Simulation summary

SOGGA predicts that Ca2Se3 (No. 109) has a formation enthalpy of -1.44 eV/atom.
SevenNet-l3i5 (machine-learned potential) gives LuYO3 (P2/m) a bulk modulus of 145 GPa.